| Formula | System | Functional | Remark | Result |
|---|---|---|---|---|
| hydroxylated α-cristobalite SiO2(101) (single silanols, 4.9 OH/nm²) | C atom (in C12H14O3Y; bonded to 3 C and Y; C-C 1.41 to 1.49 Å, C-Y 2.71 Å) of the adsorbed product of the step O-Y(MeCp)2* + O3 → O-Y(MeCp)(MeCpO3)* (earlier: Y(MeCp)3 binds at O-H and loses MeCp as MeCpH), areal coverage of 0.61 per square nanometer | HSE06 ΔSCF on r²SCAN+rVV10 geometries | not checked against measurements; the product may have lower forms | core-level C 1s binding-energy shift (relative to C bonded to 3 C and Y in gaseous Y(MeCp)3) 0.81 eV |
| pristine β-Si3N4(10-10) | C atom (in C5H7O2; bonded to H and 2 C) of reacted acetylacetone (enol) (split into C5H7O2 (on Si) and H (on N)), areal coverage of 0.76 per square nanometer | r²SCAN ΔSCF on r²SCAN+rVV10 geometries | not checked against measurements; other products may be lower; less sure, as electrons probably drifted into a level that the hole pulls down | C 1s core-level shift with respect to the C bound to H and 2 C atoms in gaseous Hacac 0.51 eV; final-state (screening) part of the C 1s shift (relative to C bonded to H and 2 C in gaseous Hacac) -1.89 eV |